At the WC level, a 2D form of PbS shows an electron effective mass of 0.14 m_e.